Computed values

SiO2(0001) (α-quartz) bearing 9.7 F nm⁻², etch step (*O)2SiF2 + Cl2(g) → (*O)SiClF2 + *OCl (Cl2 breaking the Si-O back bond), cell area 1.44 nm² | rev-vdW-DF2//r2SCAN+rVV10 (remark: not checked against measurements) | ΔE_ads before reaction (negative if bound) -0.16 eV | energy change from the separated reactants to the product 1.88 eV | reaction energy relative to the separated reactants, at the most favorable site found 1.85 eV
otherwise H-covered Si(001)-2×1, reaction SiH2Br2(g) → SiH2Br* + Br* (dissociative adsorption) at neighbouring atoms of two dimers in one row (bare Si and bare Si), 2.36 nm² cell | rev-vdW-DF2//r2SCAN+rVV10 (remark: not checked against measurements) | adsorption energy of the reactant before it reacts (negative values mean binding) -0.64 eV | energy change on going from the separated reactants to the product -2.65 eV